DFT results

Crystal	Space group	Case	Functional	Calculated lowest direct band-gap energy E_dir [eV]
Si3 Sn2	C2/m, #12	-	HSE06@PBE	0.814
AuBr	P42/ncm	+2.4% biaxial strain in the (001) plane, other dimensions held	HSE06	2.346